Computed values

ordered TlGaS0.5Te1.5 (space group No. 156)
functional: DFT (LDA)
K0: 29 GPa

SrAu2AlSn (space group No. 44)
functional: PET-OMat-S (machine-learned potential)
K0: 59 GPa

MgSn2As2 (space group No. 36)
functional: DFT-PBEsol
K0: 45 GPa

Na2SbO3F (space group No. 107)
functional: SevenNet-0 (machine-learned potential)
K0: 84 GPa

MgPd2Ga (space group No. 63)
functional: DFT-PBEsol
K0: 133 GPa

Au2CrInO4 (space group C2/m)
functional: DFT (r2SCAN)
remark: not the ground state
K0: 158 GPa

CsKLi2ZrSe4 (space group No. 3)
functional: DFT-PBEsol
K0: 16 GPa

Sc3In2GaN6 (space group P3m1)
functional: DFT-PBEsol
K0: 144 GPa

Y2Cu3Zn (space group No. 166)
functional: MACE-MPA-0 (machine-learned potential)
K0: 74 GPa

BaZnSi3 (space group I-4m2)
functional: DFT-PBEsol
K0: 70 GPa

InCoF6 (space group R-3)
functional: MACE-MPA-0 (machine-learned potential)
K0: 20 GPa

MnRhTe (space group No. 216)
functional: hybrid DFT (HSE06)
K0: 114 GPa